DFT results

Calculations on gaseous CH3CF2⁺ (singlet, cation of: 1,1-difluoroethyl radical) with ωB97X-D3(BJ) yield a length of the C–F bond of 1.251 Å, a distance between the C atoms of 1.450 Å, a minimum bond length d_min(C–H) of 1.091 Å and a longest C–H bond length of 1.105 Å.
With ωB97X-D3(BJ), we obtain for gaseous C6H5F⁺ (doublet, cation of: fluorobenzene) a length of the C–F bond of 1.293 Å, a r_min(C–C bond) of 1.361 Å, a C-C bond length (max.) of 1.424 Å and a length of the C–H bond of 1.084 Å.
Calculations on gaseous 2-C4F6⁻ (doublet, anion of: hexafluoro-2-butyne) with ωB97X-D3(BJ) yield a length of the C–F bond of 1.367 Å, a r_min(C–C bond) of 1.284 Å and a C-C bond length (max.) of 1.469 Å.
Calculations on gaseous CF3CH=CHCF3 (name: (E)-1,1,1,4,4,4-hexafluoro-2-butene) with ωB97X-D3(BJ) yield a length of the C–F bond of 1.345 Å, a r_min(C–C bond) of 1.319 Å, a C-C bond length (max.) of 1.502 Å and a length of the C–H bond of 1.084 Å.
Calculations on gaseous CH2=CF⁻ (singlet, anion of: 1-fluorovinyl radical) with ωB97X-D3(BJ) yield a length of the C–F bond of 1.453 Å, a distance between the C atoms of 1.349 Å, a minimum bond length d_min(C–H) of 1.088 Å and a longest C–H bond length of 1.096 Å.
With ωB97X-D3(BJ), we obtain for gaseous CH3CHF⁺ (singlet, cation of: 1-fluoroethyl radical) a length of the C–F bond of 1.254 Å, a distance between the C atoms of 1.430 Å, a minimum bond length d_min(C–H) of 1.088 Å and a longest C–H bond length of 1.106 Å.
With ωB97X-D3(BJ), we obtain for gaseous C6HF5 (name: pentafluorobenzene) a length of the C–F bond of 1.336 Å, a r_min(C–C bond) of 1.383 Å, a C-C bond length (max.) of 1.388 Å and a length of the C–H bond of 1.082 Å.
With ωB97X-D3(BJ), we obtain for gaseous C2HF5⁺ (doublet, cation of: pentafluoroethane) a length of the C–F bond of 1.277 Å, a length of the C–H bond of 1.098 Å and a distance between the C atoms of 2.075 Å.